Within r2SCAN, monoclinic silicon pyrophosphate is found to have a conduction-band effective mass of 0.54 m0.

Within r2SCAN+rVV10, SrCuScTe₂Se in Cmcm is found to have a conduction-band effective mass of 0.57 m0.

Within r2SCAN+rVV10, AgZnBr₃ (silver zinc bromide) in C2/m is found to have a conduction-band effective mass of 0.30 m0.

Within r2SCAN, BaSrBiInO₆ in F4̄3m is found to have a conduction-band effective mass of 0.14 m0.

Within r2SCAN+rVV10, CsKIn2I8 in R-3 is found to have a conduction-band effective mass of 0.68 m0.

Within r2SCAN, SrZnHf₂N₄ (strontium zinc hafnium nitride) in Cmcm is found to have a conduction-band effective mass of 0.56 m0.

MgSnO3 in R3c was studied in r2SCAN, where its conduction-band effective mass equals 0.33 m0.

Within r2SCAN+rVV10, AlGeBr₅ in Cc is found to have a conduction-band effective mass of 0.88 m0.

Within r2SCAN+rVV10, ordered AgTe₀.₅S₀.₅ in Cm is found to have a conduction-band effective mass of 0.16 m0.

Sr₂CdZnO₂S₂ in P3m1 was studied in r2SCAN, where its conduction-band effective mass equals 0.29 m0.

IrSbAs in P2₁/c was studied in r2SCAN, where its conduction-band effective mass equals 0.91 m0.

Within r2SCAN+rVV10, KTlZrTe₃ (potassium thallium zirconium telluride) in P2₁/m is found to have a conduction-band effective mass of 0.81 m0.

Na₅NpTe₄ (sodium neptunium telluride) in Immm was studied in r2SCAN+rVV10, where its conduction-band effective mass equals 30.00 m0.

AgMnV₂O₇ (silver manganese vanadium oxide) in C2 was studied in r2SCAN+U, where its conduction-band effective mass equals 3.10 m0.

Within r2SCAN+rVV10, C14H14ClN in P-1 is found to have a conduction-band effective mass of 2.80 m0.

CsMnTiBr₆ (cesium manganese titanium bromide) in C2 was studied in r2SCAN+U+rVV10, where its conduction-band effective mass equals 12.00 m0.